Q: What does r2SCAN give for Ta7Nb2 (P-3m1)?
A: The 5d-projected local density of states at the Fermi level per eV per tantalum atom is 1.05 and the 4d-projected local density of states at the Fermi level per eV per niobium atom is 1.02.

Q: What does r²SCAN+rVV10 give for Au₂RuBr₆ (C2/c)?
A: The 5d-projected local density of states at the Fermi level per eV per gold atom is 0.12, the 4d-projected local density of states at the Fermi level per eV per ruthenium atom is 0.92 and the 4p-projected local density of states at the Fermi level per eV per bromine atom is 0.15.

Q: What does r2SCAN give for BaSr₄Ga₂ (Cmmm)?
A: The 5d-projected local density of states at the Fermi level per eV per barium atom is 0.82, the 4d-projected local density of states at the Fermi level per eV per strontium atom is 0.62, the 4s-projected local density of states at the Fermi level per eV per gallium atom is 0.024 and the 4p-projected local density of states at the Fermi level per eV per gallium atom is 0.57.

Task: estimate the r2SCAN result for Sc₄HfRu₅ (P4/mmm).
Answer: 3d-projected local density of states at the Fermi level per eV per scandium atom 0.40, 5d-projected local density of states at the Fermi level per eV per hafnium atom 0.39 and 4d-projected local density of states at the Fermi level per eV per ruthenium atom 0.52